Calculations on trigonal YAlTeO6 (space group P-31c) with r2SCAN yield a calculated lowest direct bandgap of 4.57 eV.